Simulation summary

- Np(IO3)4 (P42/n): r2SCAN+rVV10 mean Bader charge (Np) 2.70 e, mean Bader charge (I) 2.71 e, mean Bader charge (O) -1.13 e
- triclinic C11H9AgClN3S (P-1): r2SCAN+rVV10 computed least direct gap 2.95 eV